DFT results

Zr3SrBa2O9 (P3m1), at the lattice parameters of Ba2SrTi3O9; HSE06+BSE; RI at 589 nm (incl. excitons): 2.135
ScInAlN3 (P3m1), at 4 GPa; HSE06+BSE; RI at 589 nm (incl. excitons): 2.775
Sr3Ga3Ge2SbO14 (P321), +1.5% biaxial strain in the (0001) plane; G0W0+BSE; RI at 589 nm (incl. excitons): 1.851
N2H8AtCl (F-43m), under an applied pressure of 1.5 GPa; HSE06+BSE; RI at 589 nm (incl. excitons): 1.989
ordered Sr0.5Ca0.5O (R-3m), (11-20) biaxial strain, ε = -1.5%; HSE06+BSE; RI at 589 nm (incl. excitons): 2.032
Al6N5P (P31m), (0001) biaxial strain, ε = +2.4%; HSE06+BSE; RI at 589 nm (incl. excitons): 2.456
CsRbLi2Te2 (P4mm); G0W0+BSE; RI at 589 nm (incl. excitons): 2.240
LuHAt2 (P63/mmc), under an applied pressure of 4 GPa; HSE06+BSE; RI at 589 nm (incl. excitons): 2.964
Zn2SrO3 (Immm); HSE06+BSE; RI at 589 nm (incl. excitons): 2.121
ordered Mg0.4Zn0.6S (Imm2); HSE06+BSE; RI at 589 nm (incl. excitons): 2.396
hexagonal BaBr2 (P-62m); G0W0+BSE; RI at 589 nm (incl. excitons): 1.967; vs observed: BaBr2 (Pnma): refractive index 1.75 (single value)
γ-H2CdO2, +3% (001) biaxial strain, out-of-plane dimension fixed; G0W0+BSE; RI at 589 nm (incl. excitons): 1.904; vs observed: unstrained H2CdO2 (P-3m1): refractive index 1.802 (at 589 nm, in the basal plane)
ZrGeO4 (I41/amd), (001) biaxial strain, ε = +1%; HSE06+BSE; RI at 589 nm (incl. excitons): 2.104
AlSiCN (P3m1), under an applied pressure of 4 GPa; G0W0+BSE; RI at 589 nm (incl. excitons): 2.462
Zn2GeO4 (I-42m), at the lattice parameters of Zn2SiO4; HSE06+BSE; RI at 589 nm (incl. excitons): 1.883; vs observed: unstrained Zn2GeO4 (hexagonal, R-3): refractive index 1.769 (at 589 nm, in the basal plane)
ZnAl2O4 spinel (Fd-3m), -2.25% uniaxial strain along [111], other dimensions held; HSE06+BSE; RI at 589 nm (incl. excitons): 1.825; vs observed: unstrained ZnAl2O4 (gahnite, Fd-3m): refractive index 1.78 (at 589 nm)